First-principles data

| compound | space group | functional | remark | result |
|---|---|---|---|---|
| Fe2RuCo3Ga6 | C2/m | r2SCAN | doubtful | density 9.034 g/cm³; mean distance to the nearest neighbour 2.490 Å; lattice constant a 8.117 Å; lattice constant b 6.000 Å; lattice constant c 6.473 Å; β of the conventional cell 109.6 ° |
| hexagonal Ti4RuAlC2 | P-6m2 | r2SCAN | - | density 5.408 g/cm³; mean distance to the nearest neighbour 2.270 Å; lattice constant a 3.018 Å; lattice constant c 13.38 Å; mean distance from the Ti site to its 3 nearest neighbours 2.113 Å |
| monoclinic Sn2STe | Cm | PBEsol | - | density 6.073 g/cm³; mean distance to the nearest neighbour 2.912 Å; lattice constant a 7.390 Å; lattice constant b 4.264 Å; lattice constant c 7.317 Å; β of the conventional cell 109.7 ° |
| hexagonal LaGdCo6B4 | P6/mmm | PBEsol | - | density 8.856 g/cm³; mean distance to the nearest neighbour 2.205 Å; lattice constant a 5.034 Å; lattice constant c 5.921 Å; mean distance from Gd to its 20 nearest neighbours 2.913 Å; mean distance from La to its 20 nearest neighbours 2.927 Å |
| hexagonal Ag3B | P6322 | r2SCAN | - | density 8.964 g/cm³; mean distance to the nearest neighbour 2.210 Å; lattice constant a 5.216 Å; lattice constant c 5.258 Å; mean distance from the Ag site to its 2 nearest neighbours 2.210 Å |
| cubic MgAuGa | F-43m | r2SCAN | - | density 8.121 g/cm³; mean distance to the nearest neighbour 2.683 Å; lattice constant a 6.197 Å; mean distance from the Ga site to its 4 nearest neighbours 2.683 Å |
| rhombohedral CuFe2IO6 | R3 | HSE06 | - | density 5.640 g/cm³; mean distance to the nearest neighbour 1.926 Å; lattice constant a 5.401 Å; lattice constant c 13.92 Å; mean distance from the Cu site to its 6 nearest neighbours 2.441 Å |
| trigonal BaInAs | P3m1 | r2SCAN | - | density 5.474 g/cm³; mean distance to the nearest neighbour 2.990 Å; lattice constant a 4.487 Å; lattice constant c 5.690 Å; mean distance from the As site to its 3 nearest neighbours 2.858 Å |